compound, space group, system, experiment, functional, remark, E_f [eV atom⁻¹]
Al5Ag4Ni, P3m1, -, -, r2SCAN+rVV10, doubtful: it includes the strain energy of another functional's geometry, -0.09
Hg3S2Te, Cc, Cc order, -, GGA-PBEsol, doubtful: it relaxed to a cell whose proportions differ from the given one's by over 8%, -0.15
BiSc2SbO6, R3, -, -, HSE, -, -2.46
Li2MgSiS2Te2, C2, -, -, PET-OMat-S (machine-learned potential), -, -0.88
Ni7RuSi8, Cm, -, -, r²SCAN, -, -0.49
BiTi2FeO6, I4mm, -, -, GGA-PBEsol, doubtful, -2.15
ScPt5As, P4/mmm, -, -, MACE-MPA-0 (machine-learned potential), -, -0.75
AuCoBa2N2, Pmmm, -, -, PET-OMat-S (machine-learned potential), -, -0.34
Mg3In2Si3, Immm, -, -, r²SCAN, -, 0.11
PdSi, F-43m, -, PdSi (Pnma): formation enthalpy -54 kJ/mol, HSE, -, -0.03
NiNb, P4/mmm, -, "NiNb (phase not stated): formation enthalpy -45.2 kJ/mol, or -0.234 eV/atom", r2SCAN-L, -, -0.13
Ag3Ti, P4/nmm, -, -, HSE, doubtful: it includes the strain energy of another functional's geometry, -0.02
GaAlAu10Mg2, P-4m2, -, -, r²SCAN, doubtful: it includes the strain energy of another functional's geometry, -0.25
NiNbAs, P-62m, -, -, SevenNet-0 (machine-learned potential), -, -0.48
HgCuCs4As2, C2/m, -, -, WC, doubtful: it includes the strain energy of another functional's geometry, -0.37
ScNbN2, P3m1, -, -, revTPSS, doubtful: it includes the strain energy of another functional's geometry, -1.45
BaNiGe2, Cmcm, -, -, r2SCAN+rVV10, -, -0.49
Hg2Sn2Se3Te, Amm2, -, -, MS-PBEl, doubtful: it includes the strain energy of another functional's geometry, -0.12
Lu3O4At, P4/mmm, -, -, r²SCAN, -, -3.37
Cu3Co, Pm-3m, -, -, HSE, -, 0.00
CrFrF6, R-3m, ferromagnetic, -, vdW-DF2, doubtful: it includes the strain energy of another functional's geometry, -2.68
SnGeSi2O8, Pm, -, -, r²SCAN, -, -2.29
Hf3S2SeTe3, R3, -, -, BEEF-vdW, -, -1.16
Al5RhZr, P4/mmm, -, -, GGA-PBEsol, -, -0.63